Within r2SCAN meta-GGA, ZrRu2 (P63/mmc) (no spin) is found to have a formation energy from the elements of -0.4 eV per atom.

Ag₂PbHgSeS₃ (No. 8) was studied in r²SCAN+rVV10, where its formation energy from the elements equals -0.2 eV per atom.